Simulation summary

r²SCAN+rVV10 run on AgZnNbSe4 (space group P-42m) finished: volume = 27.9 Å³/atom